Computed values

[PBEsol] ZrCd2 intermetallic (space group I4/mmm): lattice constant a = 3.118 Å, lattice constant c = 12.63 Å, density = 8.549 g/cm³, mean distance to the nearest neighbour = 3.028 Å, shortest distance between two atoms = 3.007 Å